Computed values

- amorphous silicon yttrium aluminum oxynitride (Si$_{0.47}$Y$_{0.41}$Al$_{0.12}$O$_{0.922}$N$_{0.542}$): HSE06 hybrid DFT (remark: a learned potential made the glass) calculated band gap (tail states included) 4.360 eV